Computed values

At the r2SCAN+rVV10 level, Ba5In4Te4S7 (Imm2) shows an enthalpy of formation of -1.57 eV/atom.
According to the study of doping limits (r2SCAN, against HSE06's band edges), Ga₂TeSe₂ (I4₁md, No. 109) has a CBM energy minus n-type Fermi-level pinning energy of 0.25 eV.
At the r2SCAN meta-GGA level, a neutral Fe vacancy (V_Fe) in Fe₂Si (P3̄m1, No. 164) shows a vacancy-induced change in total magnetic moment of 0.00 μB.
At the r2SCAN+U level, Li4Ni3Fe3W2O16 (Cm) shows a max. atomic moment of 3.89 μB, a spontaneous magnetization of 0.16 T and a min(E_non-FM) − EFM of -18 meV per magnetic atom.
At the r2SCAN meta-GGA level, ZrNi2Rh (Cmcm) shows a total magnetic moment per atom of 0.18 μ_B/atom.
According to r2SCAN meta-GGA, CaMg8 (I4/mmm) has a total magnetic moment per atom of 0.00 μ_B/atom.
According to r2SCAN+rVV10, GaEr₇Na₂₄Br₄₈ (P1̄, No. 2) has a G-modulus of 11 GPa and an E-modulus of 27 GPa.
According to r2SCAN+rVV10, In₄BaSe₇ (Pmn2₁, No. 31) has a G-modulus of 8 GPa and an E-modulus of 23 GPa.